Calculated properties

formula & system & method & remark & core-level W 4f7/2 binding energy (from the Fermi level, calibrated to one measured line) [eV] & core-level W 4f7/2 binding-energy shift (relative to the substrate's own line) [eV] \\
\hline
(110) surface of tungsten with a 2×1 superstructure of oxygen in threefold hollows at half-monolayer coverage & surface W atom (bonded to H, O and 10 W, and to Si of the adsorbate; 1.1 Å below the adsorbate-free surface's top heavy atom) beside the adsorbed product of the step SiH3(NiPr2) → SiH3* + NiPr2*, surface concentration Γ = 0.88 nm⁻² & RPBE ΔSCF on r²SCAN+rVV10 geometries & its lab check passed, but had no case like this; the product may have lower forms & 31.49 & 0.10 \\